DFT results

At the GW (G0W0 from r²SCAN) level, Rb2PdH2(001) [I4/mmm, #139] (6.3 Å film) (remark: doubtful) shows a calculated lowest direct bandgap of 2.835 eV.
According to MACE-MPA-0 (machine-learned potential), a Fe_V center in Zr2VCN2 [P3m1, #156] (1 in 4) has a substitutional energy of 1.86 eV.
At the GGA-PBEsol level, Zr2Ta3Ge4 [P2_1/c, #14] shows a volume per atom of 17.1 Å3/atom.
According to TM, a Se_S center in V2CS [R-3m, #166] (1 in 7) has a DOS within ~0.4 eV of E_F of 0.681 states/eV per atom.